Q: What does r2SCAN+rVV10 give for the etch step (*Si)2(*SiH)GeF + HF(g) → (*Si)(*SiH)GeF2 + *SiH (HF breaking the Ge-Si back bond; Ge in place of the reacting Si atom) on (2×1)-reconstructed Si(100) carrying one H on every dimer atom (cell area 1.18 nm²)?
A: The length of the newly formed Ge-F bond in the product is 1.74 Å and the length of the newly formed Si-H bond in the product is 1.49 Å.

Task: estimate the r2SCAN+rVV10 result for the etch step (*Si)2(*SiH)GeH + HF(g) → (*Si)2GeHF + *SiH2 (HF breaking the Ge-Si dimer bond) on Si₀.₅Ge₀.₅(100)-(2×1) surface, each dimer atom capped by one H (bonded neighbors of one Ge in the initial state: H (1.54 Å), Si (2.40 Å), Si (2.41 Å), Si (2.44 Å), lateral cell area 1.22 nm²) (remark: one random arrangement of the alloy).
Answer: length of the newly formed Ge-F bond in the product 1.76 Å and length of the newly formed Si-H bond in the product 1.48 Å